First-principles data

Zr$_{3}$SnC$_{4}$ (P$\bar{4}$3m) by hybrid DFT (HSE06) (remark: doubtful: it includes the strain energy of another functional's geometry) → energy of mixing ΔE$_{mix}$ (reference states: ZrC and SnC, both in space group F$\bar{4}$3m) 68.3 meV per atom